compound; space group; functional; DOS near EF (about ±0.2 eV) [states/eV per atom]; ⟨vF⟩ [10⁵ m/s]; direction-averaged ωp [eV]; ħω_p,ab [eV]; ħω_p,c [eV]; ρ × λ (directional average) [10⁻¹⁶ Ω m²]
AlB2-type TaB2; P6/mmm; GGA-PBEsol; 0.322; 8.893; 9.227; 9.114; 9.450; 5.703